1. Bi in Si(001) at +3% strain under Br at Δμ = −0.49 eV: DFT-r2SCAN surface energy 0.790 J/m², clearing potential -1.11 eV, distance to a phase boundary 0.59 eV, segregation energy -1.89 eV